Computed values

optB88-vdW//rev-vdW-DF2 run on Mo(PF3)6(g) + 2 N2O(g) → Mo(s) + 2 POF3(g) + 4 PF3(g) + 2 N2(g) (remark: this method missed its lab check, putting depositions too far uphill) finished: electronic energy change of the reaction, ΔE = -3.10 eV, reaction free energy ΔG(T = 200 °C, p_i = 1 bar for each gas) = -7.38 eV, reaction free energy ΔG(T = 300 °C, p_i = 1 bar for each gas) = -8.18 eV, reaction free energy ΔG(T = 400 °C, p_i = 1 bar for each gas) = -8.97 eV